{"compound": "trigonal lanthanum fluoride (LaF3)", "space_group": "#165", "system": "(0001) facet, outermost layer 3 F, subsurface F", "method": "DFT-r2SCAN", "computed gap at face [eV]": 6.85}
{"compound": "monoclinic BiCdS2Br", "space_group": "#12", "system": "Cd-on-Bi antisite, in the growth that favours it most", "method": "r2SCAN with HSE06 band edges", "formation energy with Fermi level in mid gap [eV]": 1.09}
{"compound": "Ga4SnS7", "space_group": "Pc", "system": "S on Sn's site", "method": "r2SCAN with HSE06 band edges", "transition level above valence band (+2/+1) [eV]": 0.02, "transition level below conduction band (+2/+1) [eV]": 3.22, "transition level above valence band (+1/0) [eV]": 0.37, "transition level below conduction band (+1/0) [eV]": 2.87, "transition level above valence band (0/-2) [eV]": 1.58, "transition level below conduction band (0/-2) [eV]": 1.66}
{"compound": "Ca3Sn2O7", "space_group": "Cmc21", "system": "(110) surface, ending in O (out of CaO) over Ca (out of CaO) and SnO2, from the bulk band edges", "method": "DFT-r2SCAN", "ionization energy [eV]": 6.4}
{"compound": "triclinic CsSnSe3", "space_group": "#2", "system": "H interstitial defect", "method": "r2SCAN+rVV10 with HSE06 band edges", "transition level above valence band (+1/0) [eV]": 1.81, "transition level below conduction band (+1/0) [eV]": 0.08}
{"compound": "monoclinic BaSr5Te6", "space_group": "#12", "system": "(1 1 1) facet, outermost layer Sr2Te2, subsurface BaSrTe2, from the bulk band edges", "method": "DFT-HSE06", "ionization energy [eV]": 4.9}
{"compound": "orthorhombic Ba2InGaO5", "space_group": "#74", "system": "Co substitutional on Ga", "method": "r2SCAN with HSE06 band edges", "emission width at 300 K (electron capture at charge +1) [eV]": 0.61}
{"compound": "orthorhombic magnesium thioaluminate (MgAl2S4)", "space_group": "#62", "system": "Fe substitutional on Mg", "method": "r2SCAN with HSE06 band edges", "remark": "further charges may be stable", "unpaired electrons (charge +2)": 4, "unpaired electrons (charge +1)": 5, "unpaired electrons (charge 0)": 4, "unpaired electrons (charge -1)": 3}